Computed values

## amorphous In-Ga-Zn oxide (In:Ga:Zn = 1:3:6), O atom (bonded to 1 Ga and 3 Zn; 3.29 Å from the defect) at an O vacancy holding one H (charge +1; as H on metal; the missing O was bonded to 1 Ga and 3 Zn; nearest metals Zn at 1.7 Å, Zn at 1.9 Å, Zn at 2.2 Å, Ga at 2.9 Å and Zn at 2.9 Å)
LAK on r2SCAN geometries results
remark: such values missed their lab check; a learned potential made the glass
¹⁷O quadrupole coupling constant (C_Q): -3.99 MHz